Computed values

Calculations on the homogeneous gas-phase protolytic reaction between SiBr4 and H2O2 producing SiBr3OOH and HBr with ωB97M-V//ωB97X-D3(BJ) (remark: this method missed its lab check on activation energies) yield an activation enthalpy at 298 K (from separated reactants, singlet path) of 87.8 kJ/mol.

With PW6B95-D3(BJ)//ωB97X-D3(BJ), we obtain for the gas-phase ligand exchange AlH(CH3)2 + Si(CH3)3(N(CH3)2) → AlH(N(CH3)2)(CH3) + Si(CH3)4 (remark: not checked against measurements) an activation enthalpy at 298 K (from separated reactants, singlet path) of 47.9 kJ/mol.

With ωB97M-V//ωB97X-D3(BJ), we obtain for the homogeneous gas-phase protolytic reaction between W(CH3)6 and CH3OH producing W(CH3O)(CH3)5 and CH4 (remark: this method missed its lab check on activation energies) an activation enthalpy at 298 K (from separated reactants, singlet path) of 38.8 kJ/mol.

With PW6B95-D3(BJ)//ωB97X-D3(BJ), we obtain for the gas-phase abstraction Ru(cod)(CO)3 + OH → Ru(cyclo[CH2CH2CHCHCH2CHCHCH])(CO)3 + H2O (cod: 1,5-cyclooctadiene) (remark: the same calculation in ωB97M-V missed its lab check on activation energies) an activation enthalpy at 298 K (from separated reactants, doublet path) of -34.1 kJ/mol.

With r2SCAN-D4//ωB97X-D3(BJ), we obtain for the homogeneous gas-phase protolytic reaction between Hf(OH)3F and H2O producing Hf(OH)4 and HF (remark: the same calculation in ωB97M-V missed its lab check on activation energies; the saddle lies below the separated products) an activation enthalpy at 298 K (from separated reactants, singlet path) of 2.5 kJ/mol.

Calculations on SiHF3 + SiH4 → SiH2F2 + SiH3F (gas-phase ligand exchange) with r2SCAN-D4//ωB97X-D3(BJ) (remark: not checked against measurements) yield an activation enthalpy at 298 K (from separated reactants, singlet path) of 167.5 kJ/mol.

Calculations on the gas-phase reaction between Pt(CH3)2(CO)2 and SiF2 yielding the insertion product Pt(SiF2CH3)(CH3)(CO)2 with r2SCAN-D4//ωB97X-D3(BJ) (remark: the same calculation in ωB97M-V missed its lab check on activation energies) yield an activation enthalpy at 298 K (from separated reactants, singlet path) of -24.7 kJ/mol.

Calculations on the homogeneous gas-phase protolytic reaction between RuF5 and HCl producing RuClF4 and HF with PW6B95-D3(BJ)//ωB97X-D3(BJ) (remark: the same calculation in ωB97M-V missed its lab check on activation energies) yield an activation enthalpy at 298 K (from separated reactants, quartet path) of -53.0 kJ/mol.

With ωB97M-V//ωB97X-D3(BJ), we obtain for the gas-phase ligand exchange RuCl4 + SiH2Cl2 → RuHCl3 + SiHCl3 (remark: not checked against measurements; a ground state's spin is unsure) an activation enthalpy at 298 K (from separated reactants, singlet path) of 59.2 kJ/mol.

Calculations on the abstraction reaction Nb(CH3O)5 + NH2 → Nb(CH3O)4(HCHO) + NH3 in the gas phase with PW6B95-D3(BJ)//ωB97X-D3(BJ) (remark: the same calculation in ωB97M-V missed its lab check on activation energies) yield an activation enthalpy at 298 K (from separated reactants, doublet path) of -27.7 kJ/mol.

With r2SCAN-D4//ωB97X-D3(BJ), we obtain for the homogeneous gas-phase protolytic reaction between Sn(CH3)4 and HBr producing Sn(CH3)3Br and CH4 (remark: the same calculation in ωB97M-V missed its lab check on activation energies) an activation enthalpy at 298 K (from separated reactants, singlet path) of 53.9 kJ/mol.

With PBE0-D3(BJ)//ωB97X-D3(BJ), we obtain for the gas-phase protolysis Ru(Me-amd)2(CO)2 + HN(CH3)2 → Ru(N(CH3)2)(Me-amd)(CO)2 + HMe-amd (HMe-amd: N,N'-dimethylacetamidine, Me-amd: N,N'-dimethylacetamidinate) (remark: the same calculation in ωB97M-V missed its lab check on activation energies; the saddle lies below the separated products) an activation enthalpy at 298 K (from separated reactants, singlet path) of -37.5 kJ/mol.